Simulation summary

* Zr4N in Cmce: r2SCAN formation energy -0.83 eV per atom
* PmTiSbO6 in P312: r2SCAN formation energy -2.82 eV per atom
* Ti4GaN2 in Cmcm: r2SCAN formation energy -1.38 eV per atom
* ZrTa2N4 in Cmcm: r2SCAN formation energy -1.45 eV per atom
* Hf36C30F in C2/m, no spin: r2SCAN formation energy -1.09 eV per atom
* Fe2Co5 in C2/m: r2SCAN formation energy -0.12 eV per atom
* Ba3Y(BO3)3 in R-3: r2SCAN formation energy -3.16 eV per atom
* Zn3BeSe4 in I-42m: r2SCAN+rVV10 formation energy -0.85 eV per atom
* Mn3N in P6_322: optB86b-vdW formation energy -0.32 eV per atom [experiment: Mn3N (phase not stated): formation enthalpy -31.2 kcal/mol (298 K)]
* LiPb7Sn8Te16 in Cm: HSEsol formation energy -0.38 eV per atom
* Ti11O14 in C2/m: r2SCAN formation energy -2.96 eV per atom
* Ga3VO7 in R3m: HSE06 formation energy -2.08 eV per atom